Calculated properties

| Crystal | Space group | Theory | Net moment [μB/atom] |
|---|---|---|---|
| HgAu2Se2 | Cmce | r²SCAN | 0.00 |
| Cs2AgBiF6 | Fm-3m | r²SCAN+rVV10 | 0.00 |
| Hg2OF2 | Cmcm | r²SCAN | 0.00 |
| LiNi4In | F-43m | PBEsol | 0.00 |
| antifluorite Ag2Te | Fm-3m | r²SCAN+rVV10 | 0.00 |
| vacancy-ordered double perovskite Rb2SnBr6 | - | vdW-DF3-opt2 | 0.00 |
| Hf3GeO8 | I-42m | PBE | 0.00 |
| LuRuO4 | Cm | r²SCAN | 0.00 |